Simulation summary

We ran r²SCAN on r²SCAN+rVV10 geometries on reacted MoO2Cl2 (split into ClMoO2 (on Ge and Si) and Cl (on Si)) on bare Si0.5Ge0.5(100) slab with surface dimers buckled in a p(2 × 2) pattern (coverage 0.82 per nm²) (remark: one random arrangement of the alloy; other products may be lower) and found that its shift of the vacuum level by the adsorbate (relative to the adsorbate-free surface) is 0.18 eV.